{"compound": "WNiSi", "system": "(001) film, about 10 Å thick (on the ordered crystal's own axes), with Co for the outermost W", "method": "HSEsol", "theoretical band gap [eV]": 0.00}
{"compound": "N4 Nb2 Ta1 V1", "space_group": "P-6m2", "system": "(11-20) surface plane, film 4.3 angstroms in thickness", "method": "PBEsol+DMFT", "theoretical band gap [eV]": 0.00}
{"compound": "As1 Ir4 S4 Sb3", "space_group": "R3", "method": "HSE06", "theoretical band gap [eV]": 2.01}
{"compound": "aluminum vanadate", "space_group": "Cmcm", "method": "HSE03", "theoretical band gap [eV]": 4.54}
{"compound": "Ba1 Ge1 In1", "space_group": "P3m1", "system": "(11-20) surface plane, film 6.8 angstroms in thickness", "method": "r²SCAN", "theoretical band gap [eV]": 0.00}
{"compound": "Ru2PtAl3", "space_group": "Cmmm", "method": "optPBE-vdW", "theoretical band gap [eV]": 0.00}
{"compound": "Fe2Pd8Ag", "system": "(100) film, about 13 Å thick (on the ordered crystal's own axes), with Mn for the outermost Fe", "method": "HSE06", "theoretical band gap [eV]": 0.00}
{"compound": "B2 Ga1 P3", "space_group": "Imm2", "system": "(100) surface plane, film 5.1 angstroms in thickness", "method": "r2SCAN+SOC", "remark": "doubtful: the gap is so narrow that the bands may be crossed or inverted", "theoretical band gap [eV]": 0.11}
{"compound": "In1 N2 Sc1", "space_group": "Pmc21", "method": "GAM", "theoretical band gap [eV]": 1.79}
{"compound": "Ba4SrZn5", "space_group": "P4/mmm", "method": "r2SCAN+SOC", "theoretical band gap [eV]": 0.00}
{"compound": "Au2SnBi", "space_group": "P-6m2", "system": "(11-20) surface, 6.7 Å film", "method": "HISS", "theoretical band gap [eV]": 0.00}
{"compound": "As2 Pd4 Sc1", "space_group": "P42/mnm", "method": "HSE06", "theoretical band gap [eV]": 0.00}
{"compound": "Ac1 I2 O4 Sr2 Y1", "space_group": "Amm2", "method": "revTPSS", "theoretical band gap [eV]": 3.05}
{"compound": "C2 Mn3", "space_group": "R-3c", "method": "LDA", "theoretical band gap [eV]": 0.00}
{"compound": "HfZrS4", "space_group": "C2/c", "method": "HISS+SOC", "theoretical band gap [eV]": 2.25}
{"compound": "Ag2 S1 Sn1 Te2", "space_group": "Cmc21", "method": "r²SCAN", "theoretical band gap [eV]": 0.15}